Calculated properties

| formula | space group | system | method | remark | result |
|---|---|---|---|---|---|
| tetragonal C4 Nb1 Ru5 | #123 | - | WC | doubtful | density of states within about 0.2 eV of the Fermi level 0.612 states/eV per atom |
| orthorhombic Al2 Cd1 Co4 Mn1 | #47 | - | DFT-HSE06 | doubtful: the cell isn't fully relaxed | density of states within about 0.2 eV of the Fermi level 0.337 states/eV per atom; spin polarisation near the Fermi level -25.76 %; largest spin moment on one atom 3.887 μB |
| trigonal Al1 As2 N1 Sb2 | #164 | - | r2SCAN+D3(BJ) | - | density of states within about 0.2 eV of the Fermi level 0.220 states/eV per atom |
| AlPd3 | Pm-3m | - | DFT-r2SCAN | - | density of states within about 0.2 eV of the Fermi level 0.754 states/eV per atom; mean Fermi velocity 3.669 10⁵ m/s |
| Sc4PAsBi2 | P2/m | -3% biaxial strain in the (010) plane | DFT-PBEsol | - | density of states within about 0.2 eV of the Fermi level 0.306 states/eV per atom; energy relative to the unstrained cell 18.15 meV/atom; mean in-plane stress, positive in tension -4.691 GPa |
| orthorhombic Au1 Ta4 | #69 | - | OFR2 | - | density of states within about 0.2 eV of the Fermi level 0.965 states/eV per atom |
| hexagonal Ir1 Sb1 | #186 | - | DFT-HSE06 | - | density of states within about 0.2 eV of the Fermi level 0.382 states/eV per atom; mean Fermi velocity 6.649 10⁵ m/s |
| orthorhombic S3 Se1 Zr2 | #42 | under an applied pressure of 4 GPa | OFR2 | - | density of states within about 0.2 eV of the Fermi level 0.438 states/eV per atom |
| orthorhombic As3 In4 N1 | #25 | biaxial ε∥ = -0.75%, (001) plane | AM05 | - | density of states within about 0.2 eV of the Fermi level 0.045 states/eV per atom |
| tetragonal Fe1 Ni1 Pt2 | #123 | - | DFT-HSE06 | - | density of states within about 0.2 eV of the Fermi level 0.260 states/eV per atom; spin polarisation near the Fermi level -38.54 %; largest spin moment on one atom 3.736 μB |
| monoclinic Mn1 Ni6 Rh2 | #12 | - | BLYP | - | density of states within about 0.2 eV of the Fermi level 1.552 states/eV per atom; spin polarisation near the Fermi level -7.57 %; largest spin moment on one atom 2.798 μB |
| tetragonal Co1 Pd7 | #139 | - | DFT-PBEsol | - | density of states within about 0.2 eV of the Fermi level 1.461 states/eV per atom; spin polarisation near the Fermi level -46.73 %; largest spin moment on one atom 2.115 μB; magnetocrystalline anisotropy (positive for an easy axis) -0.011 meV/atom; magnetocrystalline anisotropy per volume (positive for an easy axis) -0.127 MJ/m³; orbital moment of the most magnetic element 0.123 μB |
| tetragonal Ir8 Pt1 | #139 | - | v2-sregTM | - | density of states within about 0.2 eV of the Fermi level 1.004 states/eV per atom |
| tetragonal Mn1 Pt5 Zn4 | #123 | - | DFT-HSE06 | - | density of states within about 0.2 eV of the Fermi level 0.175 states/eV per atom; spin polarisation near the Fermi level -0.98 %; largest spin moment on one atom 4.400 μB |
| tetragonal Bi2 Sn2 Zn1 | #139 | - | DFT-PBEsol | - | density of states within about 0.2 eV of the Fermi level 0.505 states/eV per atom |
| tetragonal Bi2 Sc2 Se1 Te1 | #99 | biaxially strained by +2% in the (100) plane, cell otherwise fixed | r2SCAN+rVV10 | - | density of states within about 0.2 eV of the Fermi level 0.121 states/eV per atom; energy relative to the unstrained cell 8.000 meV/atom; mean in-plane stress, positive in tension 2.381 GPa |